orthorhombic AgScSrSSe2(110) surface in Cmcm (film thickness 11.5 Å) was studied in r2SCAN+D3(BJ)-ATM, where its ionization potential equals 5.06 eV.
Within PBEsol+D3, the (100) surface of Cd5SeTe4 in Imm2 (9.1 Å film) is found to have an ionization potential of 5.34 eV.
Within r2SCAN+D3(BJ), trigonal NaCsPH(11-20) surface in P3m1 (film thickness 5.1 Å) is found to have an ionization potential of 1.85 eV.
orthorhombic Hg4CdS2Se3(100) surface in Imm2 (film thickness 4.3 Å) was studied in DFT-PBEsol, where its ionization potential equals 5.44 eV.
An ultrathin sheet of trigonal CdAt2 in P-3m1 (1 monolayer) was studied in rev-vdW-DF2, where its ionization potential equals 5.92 eV.
An ultrathin sheet of Bi2SbGaTe6 was studied in DFT-r2SCAN, where its ionization potential equals 5.23 eV.
The (110) surface of Ag2ClBr in Fmm2 (8.1 Å film) was studied in DFT-r2SCAN, where its ionization potential equals 6.21 eV.
Within r2SCAN+rVV10, tetragonal In2AgNaTe4(100) surface in I-42m (film thickness 16.0 Å) is found to have an ionization potential of 4.92 eV.
orthorhombic ordered Cd0.5Zn0.5S(100) surface in Pmn21 (film thickness 7.9 Å) was studied in DFT-HSE06, where its ionization potential equals 6.79 eV.
Within DFT-HSE06, monoclinic Rb2HOBr(010) surface in P21/m (film thickness 8.8 Å) is found to have an ionization potential of 5.80 eV.
Within DFT-PBEsol, the (100) surface of KNa4I5 in I4/mmm (9.3 Å film) is found to have an ionization potential of 5.52 eV.
Within DFT-HSE06, rhombohedral CdPb3S2Se2(11-20) surface in R-3m (film thickness 6.2 Å) is found to have an ionization potential of 5.18 eV.
Within vdW-DF, monoclinic Ga2InP2Sb(010) surface in Cm (film thickness 8.2 Å) is found to have an ionization potential of 5.04 eV.
Within DFT-HSE06, a sheet of CaMnCl4 in P2/m (1 layer) is found to have an ionization potential of 7.99 eV.
As measured, ZnSe (F-43m) has an ionisation energy of 6.7 eV (sum of band gap and electron affinity). Within WC, orthorhombic ZnSe(010) surface in Pmmn (film thickness 12.3 Å) is found to have an ionization potential of 5.60 eV.
Within DFT-HSE06, tetragonal ordered Ga0.6Al0.4As(100) surface in I-4m2 (film thickness 4.0 Å) is found to have an ionization potential of 5.88 eV.
The (110) surface of Ga2GeS in I-42d (15.8 Å film) was studied in HSEsol, where its ionization potential equals 5.33 eV.
Within DFT-PBEsol, InLiSi2O6 clinopyroxene(001) surface (film thickness 5.1 Å) is found to have an ionization potential of 6.05 eV.
The (010) surface of CdZn4S3Te2 in Imm2 (8.1 Å film) was studied in HISS+SOC, where its ionization potential equals 5.60 eV.
tetragonal ScYN2(110) surface in I41/amd (film thickness 9.9 Å) was studied in DFT (LDA), where its ionization potential equals 3.48 eV.
Within HISS+SOC, monoclinic CdAg2SiSeTe3(010) surface in Cm (film thickness 4.4 Å) is found to have an ionization potential of 5.88 eV.
An ultrathin sheet of rhombohedral SrI2 in R-3m (2-layer stack) was studied in mBEEF, where its ionization potential equals 7.36 eV.
Within optB88-vdW, an ultrathin sheet of monoclinic PtHf2Se4Te2 in Cm (2-layer stack) (remark: doubtful) is found to have an ionization potential of 4.97 eV.
A sheet of Sn2S3Te in Pmc21 (1 layer) was studied in DFT-r2SCAN (remark: doubtful), where its ionization potential equals 5.80 eV.